DFT results

monoclinic Pd3PtTe4 (C2/m) by DFT (LDA) (remark: doubtful: it includes the strain energy of another functional's geometry) -> energy of mixing from PdTe and PtTe in the P63/mmc structure -4.236 meV/atom